DFT results

According to perturbation theory (r²SCAN), MoSe2 (P63/mmc) has an electronic permittivity, as AMSET was given it of 12.9.
According to r2SCAN meta-GGA, Li4SrPt (P6/mmm) has a net magnetic moment of 0.00 μB per atom.